DFT results

TaCrNb₂C₄ (space group C2/m, No. 12) by MS1 -> DOS near EF (about ±0.2 eV) 0.321 states/eV per atom, DOS spin polarization near EF -1.14 %, largest local spin magnetic moment μ_spin 2.281 μB
NbVSi3C5 (space group P3m1) by r2SCAN -> DOS near EF (about ±0.2 eV) 0.325 states/eV per atom
Y₄Ru₂NiGa (space group R3̄m, No. 166) by r2SCAN -> DOS near EF (about ±0.2 eV) 0.575 states/eV per atom
Hf₅C₄S (space group R3̄m, No. 166) by PBEsol -> DOS near EF (about ±0.2 eV) 0.419 states/eV per atom
Ti₃Au₅ (space group P4/mmm, No. 123) by BEEF-vdW -> DOS near EF (about ±0.2 eV) 0.816 states/eV per atom, DOS spin polarization near EF 24.52 %, largest local spin magnetic moment μ_spin 0.604 μB
CoCuBi (space group F4̄3m, No. 216) by HSE06 -> DOS near EF (about ±0.2 eV) 0.335 states/eV per atom, DOS spin polarization near EF -9.84 %, largest local spin magnetic moment μ_spin 1.969 μB
Ti₄CrCu₃ (space group P4/mmm, No. 123) by MVS -> DOS near EF (about ±0.2 eV) 0.909 states/eV per atom, DOS spin polarization near EF -11.10 %, largest local spin magnetic moment μ_spin 1.562 μB
PtNi₃Cu₃Al (space group R3m, No. 160) by PBEsol -> DOS near EF (about ±0.2 eV) 0.587 states/eV per atom
CaPt₂AlSn (space group P4/nmm, No. 129), uniaxial [110] strain of +1% by r2SCAN -> DOS near EF (about ±0.2 eV) 0.531 states/eV per atom, strain energy -0.064 meV atom⁻¹, uniaxial normal stress (compression negative) 0.109 GPa
Mn₅Zn (space group Cmmm, No. 65), constrained to the Mn₅Al lattice by PBEsol -> DOS near EF (about ±0.2 eV) 0.972 states/eV per atom, DOS spin polarization near EF 53.44 %, G_VRH 76.07 GPa, VRH Young's modulus 203.5 GPa, largest local spin magnetic moment μ_spin 2.533 μB, Poisson's ratio (Voigt–Reuss–Hill average) 0.337
YHf₂Al₄ (space group I4/mmm, No. 139), (001) in-plane biaxial strain of +1.6% by BEEF-vdW (remark: doubtful: the average over energy may be far from the value at the Fermi level itself, and can even change the other way) -> DOS near EF (about ±0.2 eV) 0.826 states/eV per atom
MoP (space group P6̄m2, No. 187), (112̄0) in-plane biaxial strain of +1% by r²SCAN+D3(BJ) -> DOS near EF (about ±0.2 eV) 0.367 states/eV per atom, average electron speed at the Fermi level 6.472 10⁵ m/s, strain energy 4.414 meV atom⁻¹, average in-plane normal stress (+ tensile, − compressive) 4.927 GPa
ScPt₅Sb (space group P4/mmm, No. 123) by SCAN+rVV10 -> DOS near EF (about ±0.2 eV) 0.187 states/eV per atom
Cr2Ru (space group Fd-3m) by optB88-vdW -> DOS near EF (about ±0.2 eV) 0.764 states/eV per atom
TaWAs₂ (space group Imm2, No. 44) by HISS -> DOS near EF (about ±0.2 eV) 0.321 states/eV per atom
Ba2Ag4InPb3 (space group P-4m2) by r2SCAN -> DOS near EF (about ±0.2 eV) 0.492 states/eV per atom